DFT results

## amorphous InGaZnO4, O atom (bonded to 1 In and 2 Zn; to 1 In and 3 Zn without the defect; 3.26 Å from the defect) at interstitial H (charge +1; as a hydroxyl; nearest metals In at 2.4 Å, In at 2.7 Å, Zn at 2.8 Å, Ga at 2.8 Å and In at 2.9 Å)
DFT-r2SCAN results
remark: such values missed their lab check; a learned potential made the glass
nuclear quadrupole coupling constant C_Q of ¹⁷O: 4.65 MHz
asymmetry parameter of the nuclear quadrupole interaction: 0.31

## non-crystalline In–Ga–Zn oxide with [In]:[Ga]:[Zn] = 4:1:1, O atom (bonded to 1 In, 1 Ga and 1 Zn; 3.79 Å from the defect) at an O vacancy holding one H (charge +1; as H on metal; the missing O was bonded to 4 In; nearest metals In at 2.0 Å, In at 2.1 Å, In at 2.2 Å, In at 2.8 Å and In at 3.7 Å)
HSE06 on r2SCAN geometries results
remark: such values missed their lab check; a learned potential made the glass
nuclear quadrupole coupling constant C_Q of ¹⁷O: 4.72 MHz

## non-crystalline In–Ga–Zn oxide with [In]:[Ga]:[Zn] = 2:2:1, O atom (bonded to 2 In and 1 Ga at 1.89 to 2.12 Å), no defects, quench #6
DFT-r2SCAN results
remark: such values missed their lab check; a learned potential made the glass
nuclear quadrupole coupling constant C_Q of ¹⁷O: 5.58 MHz
asymmetry parameter of the nuclear quadrupole interaction: 0.84

## amorphous In-Ga-Zn oxide (In:Ga:Zn = 2:3:1), O atom (bonded to 1 In and 2 Ga; 3.36 Å from the defect) at an O vacancy (charge 0; the missing O was bonded to 2 In and 1 Ga; nearest metals In at 2.2 Å, In at 2.3 Å, Ga at 2.9 Å, In at 3.0 Å and Zn at 3.4 Å)
LAK on r2SCAN geometries results
remark: such values missed their lab check; a learned potential made the glass; it may ionize in a larger cell; the sign means little, as η is near 1
nuclear quadrupole coupling constant C_Q of ¹⁷O: -4.99 MHz

## amorphous In-Ga-Zn oxide (In:Ga:Zn = 4:2:3), O atom (bonded to 3 In and 1 Zn at 2.11 to 2.21 Å), defect-free, quenched sample 2
HSE06 on r2SCAN geometries results
remark: such values missed their lab check; a learned potential made the glass
nuclear quadrupole coupling constant C_Q of ¹⁷O: -3.42 MHz

## amorphous In-Ga-Zn oxide (In:Ga:Zn = 5:1:6), O atom (bonded to 3 In at 2.10 to 2.17 Å), defect-free, quenched sample 4
DFT-r2SCAN results
remark: such values missed their lab check; a learned potential made the glass
nuclear quadrupole coupling constant C_Q of ¹⁷O: 3.46 MHz
asymmetry parameter of the nuclear quadrupole interaction: 0.56

## non-crystalline In–Ga–Zn oxide with [In]:[Ga]:[Zn] = 3:1:1, O atom (bonded to 2 In and 2 Zn at 1.95 to 2.18 Å), no defects, quench #3
DFT-r2SCAN results
remark: such values missed their lab check; a learned potential made the glass
nuclear quadrupole coupling constant C_Q of ¹⁷O: -2.11 MHz
asymmetry parameter of the nuclear quadrupole interaction: 0.41

## non-crystalline In-Zn oxide of metal composition In:Zn = 1:3, O atom (bonded to 4 Zn at 1.98 to 2.09 Å), no defects, quench #1
r2SCAN with semicore states results
remark: such values missed their lab check; a learned potential made the glass; the sign means little, as η is near 1
nuclear quadrupole coupling constant C_Q of ¹⁷O: -1.64 MHz

## non-crystalline Ga-Zn oxide of metal composition Ga:Zn = 1:1, O atom (bonded to 1 Ga and 3 Zn; 2.92 Å from the defect) at an O vacancy holding one H (charge -1; as H on metal; the missing O was bonded to 1 Ga and 3 Zn; nearest metals Ga at 1.5 Å, Zn at 1.7 Å, Zn at 1.8 Å, Zn at 2.0 Å and Ga at 3.3 Å)
HSE06 on r2SCAN geometries results
remark: such values missed their lab check; a learned potential made the glass; metals trap two of the electrons, and in HSE06 such forms are almost never as stable as charge +1
nuclear quadrupole coupling constant C_Q of ¹⁷O: 2.24 MHz

## non-crystalline In-Zn oxide of metal composition In:Zn = 1:1, O atom (bonded to 2 In and 2 Zn; 3.53 Å from the defect) at an O vacancy (charge 0; the missing O was bonded to 1 In and 3 Zn; nearest metals Zn at 1.5 Å, Zn at 1.7 Å, Zn at 1.7 Å, Zn at 2.7 Å and In at 3.0 Å)
LAK on r2SCAN geometries results
remark: such values missed their lab check; a learned potential made the glass; it may ionize in a larger cell; includes a lasting rearrangement of the glass; the sign means little, as η is near 1
nuclear quadrupole coupling constant C_Q of ¹⁷O: 0.98 MHz

## amorphous Ga2O3, O atom (bonded to 3 Ga; 2.83 Å from the defect) at an O vacancy holding one H (charge -1; as H on metal; the missing O was bonded to 3 Ga; nearest metals Ga at 1.3 Å, Ga at 1.6 Å, Ga at 2.6 Å, Ga at 3.5 Å and Ga at 3.5 Å)
LAK on r2SCAN geometries results
remark: such values missed their lab check; a learned potential made the glass; metals trap two of the electrons, and in HSE06 such forms are almost never as stable as charge +1
nuclear quadrupole coupling constant C_Q of ¹⁷O: 5.06 MHz

## non-crystalline In–Ga–Zn oxide with [In]:[Ga]:[Zn] = 5:1:3, O atom (of a hydroxyl; neighbours Zn at 2.07 Å (which has 4 O), In at 2.19 Å (6 O), In at 2.29 Å (6 O); H at 0.987 Å; 0.99 Å from the defect) at interstitial H (charge -1; as a hydroxyl; nearest metals Zn at 2.4 Å, Zn at 2.4 Å, In at 2.7 Å, In at 2.7 Å and Ga at 2.7 Å)
HSE06 on r2SCAN geometries results
remark: such values missed their lab check; a learned potential made the glass; it may ionize in a larger cell; metals trap two of the electrons, and in HSE06 such forms are almost never as stable as charge +1
nuclear quadrupole coupling constant C_Q of ¹⁷O: -4.76 MHz
asymmetry parameter of the nuclear quadrupole interaction: 0.57